We ran PET-MAD-S 1.6+D3(BJ) (machine-learned potential) on CsLaCdS3 (Cmcm) and found that its bulk modulus is 26 GPa.

We ran MACE-MPA-0 (machine-learned potential) on Nb5CrMn6 (Immm) and found that its bulk modulus is 210 GPa.

We ran r2SCAN meta-GGA on CsRbMgH4 (Cmcm) and found that its bulk modulus is 18 GPa.

When HfZrSnSe6 (P3m1) is calculated with MACE-MPA-0 (machine-learned potential) (remark: doubtful: it relaxed to a cell whose proportions differ from the given one's by over 8%), the bulk modulus is 51 GPa.

When Hg4S2SeTe (I-42m) is calculated with Stillinger-Weber (force field), the bulk modulus is 56 GPa.

We ran PET-MAD-S 1.6 (machine-learned potential) on Zr6ZnBi2 (P-62m) and found that its bulk modulus is 99 GPa.

We ran MACE-MPA-0 (machine-learned potential) on ZrRuFeGe (F-43m) and found that its bulk modulus is 195 GPa.

We ran rVV10 on In3Se4 (R-3m) and found that its bulk modulus is 40 GPa.

We ran PET-OMAD-S (machine-learned potential) on molybdenum digermanide (P6_222) and found that its bulk modulus is 173 GPa.

When HfPdCoGa (F-43m) is calculated with r2SCAN meta-GGA, the bulk modulus is 164 GPa.

We ran DFT (PBEsol) on Nb10Cr (C2/m) and found that its bulk modulus is 187 GPa.

We ran HSE06 hybrid DFT on Co2AlSn2 (P-3m1) and found that its bulk modulus is 148 GPa.

We ran r2SCAN meta-GGA on Ir7Ni2 (P-31m) and found that its bulk modulus is 341 GPa.

We ran r2SCAN meta-GGA on cupric sulfide (C2/c) and found that its bulk modulus is 54 GPa.

When In5PAs4 (Imm2) is calculated with MACE-MPA-0 (machine-learned potential), the bulk modulus is 56 GPa.

When HfFe5B2 (Immm) is calculated with PET-OMat-S (machine-learned potential), the bulk modulus is 185 GPa.

We ran PET-OMAD-S (machine-learned potential) on Sr8CuN4 (R-3m) and found that its bulk modulus is 26 GPa.

When Hf7Ru (I4/mmm) is calculated with MACE-MPA-0 (machine-learned potential) (remark: doubtful: it relaxed to a cell whose proportions differ from the given one's by over 8%), the bulk modulus is 120 GPa.

We ran r2SCAN meta-GGA on ScPdNiGa (F-43m) and found that its bulk modulus is 144 GPa.

We ran HSE06 hybrid DFT on Ti3NbFe2 (P4/mmm) and found that its bulk modulus is 183 GPa.

We ran PET-OMat-S (machine-learned potential) on VSn2O6 (P4_2/mnm) (remark: not the ground state) and found that its bulk modulus is 187 GPa.

When cubic NaTaO3 (Pm-3m) is calculated with BLYP, the bulk modulus is 188 GPa.

We ran PET-OMat-S (machine-learned potential) on Hf2TiPd2Ni2Sb4 (Pm) and found that its bulk modulus is 102 GPa.

When IrRh6Cd (P4/mmm) is calculated with PET-OMAD-S (machine-learned potential), the bulk modulus is 256 GPa.